## O adatom on W(110)
transition-state theory on r2SCAN+rVV10 results
remark: this method missed its lab check on barriers
Γ$_{hop}$ per path in the easiest direction at 25 °C: 820 s⁻¹
Γ$_{hop}$ per path in the easiest direction at 100 °C: 82000 s⁻¹
Γ$_{hop}$ per path in the easiest direction at 250 °C: 1.6e+07 s⁻¹
Γ$_{hop}$ per path in the easiest direction at 400 °C: 2.9e+08 s⁻¹

## Cl adatom on Ta(110)
transition-state theory on RPBE with r2SCAN+rVV10's prefactor results
remark: the same calculation in r2SCAN+rVV10 missed its lab check on barriers
Γ$_{hop}$ per path in the easiest direction at 25 °C: 4.1e+07 s⁻¹
Γ$_{hop}$ per path in the easiest direction at 100 °C: 3.4e+08 s⁻¹
Γ$_{hop}$ per path in the easiest direction at 250 °C: 3.9e+09 s⁻¹
Γ$_{hop}$ per path in the easiest direction at 400 °C: 1.5e+10 s⁻¹

## one Pt adatom on pseudomorphic 2 ML Pt/Ir(111)
transition-state theory on RPBE with r2SCAN+rVV10's prefactor results
remark: not checked against measurements; the added element's arrangement is assumed
Γ$_{hop}$ per path in the easiest direction at 25 °C: 2e+08 s⁻¹
Γ$_{hop}$ per path in the easiest direction at 100 °C: 1.3e+09 s⁻¹
Γ$_{hop}$ per path in the easiest direction at 250 °C: 1e+10 s⁻¹
Γ$_{hop}$ per path in the easiest direction at 400 °C: 3.2e+10 s⁻¹

## a single Mo adatom on Cu(100) with Ni in a quarter of its top layer
transition-state theory on r2SCAN+rVV10 results
remark: not checked against measurements; a lower route may have been missed; functionals disagree on its spin; the added element's arrangement is assumed
Γ$_{hop}$ per path in the easiest direction at 25 °C: 2.9 s⁻¹
Γ$_{hop}$ per path in the easiest direction at 100 °C: 750 s⁻¹
Γ$_{hop}$ per path in the easiest direction at 250 °C: 430000 s⁻¹
Γ$_{hop}$ per path in the easiest direction at 400 °C: 1.4e+07 s⁻¹

## single Cu adatom on Mo(110) with Ta in a quarter of its top layer
transition-state theory on PBEsol with r2SCAN+rVV10's prefactor results
remark: not checked against measurements; the added element's arrangement is assumed
Γ$_{hop}$ per path in the easiest direction at 25 °C: 220000 s⁻¹
Γ$_{hop}$ per path in the easiest direction at 100 °C: 5.1e+06 s⁻¹
Γ$_{hop}$ per path in the easiest direction at 250 °C: 1.9e+08 s⁻¹
Γ$_{hop}$ per path in the easiest direction at 400 °C: 1.4e+09 s⁻¹

## single Cu adatom on Ru(0001) covered by one pseudomorphic Al layer
transition-state theory on RPBE with r2SCAN+rVV10's prefactor results
remark: not checked against measurements; the added element's arrangement is assumed; only a scale, as the barrier is under 3 kT
Γ$_{hop}$ per path in the easiest direction at 100 °C: 1.5e+11 s⁻¹
Γ$_{hop}$ per path in the easiest direction at 250 °C: 3.3e+11 s⁻¹
Γ$_{hop}$ per path in the easiest direction at 400 °C: 5.1e+11 s⁻¹

## Cu adatom on Rh(111)
transition-state theory on r2SCAN+rVV10 with PBEsol's prefactor results
remark: this method missed its lab check on barriers; the slab's magnetism may be an artefact
Γ$_{hop}$ per path in the easiest direction at 25 °C: 1.9e+10 s⁻¹
Γ$_{hop}$ per path in the easiest direction at 100 °C: 4.8e+10 s⁻¹